| Formula | Case | Method | Remark | Result |
|---|---|---|---|---|
| free pair of neutral vanadium and barium atoms | lowest-energy electronic solution found, vs. two non-interacting atoms | scalar-relativistic PBE0 | not checked against measurements | V(r = 2.2 Å) 0.222 eV; V(r = 2.4 Å) -0.429 eV |
| an isolated pair of neutral P and Au atoms | lowest electronic state found, relative to the separate atoms | scalar-relativistic Hartree-Fock | not checked against measurements | V(r = 1.2 Å) 52.53 eV; V(r = 1.3 Å) 33.31 eV; V(r = 1.4 Å) 21.02 eV; V(r = 1.5 Å) 13.05 eV; V(r = 1.6 Å) 7.849 eV; V(r = 1.8 Å) 2.286 eV |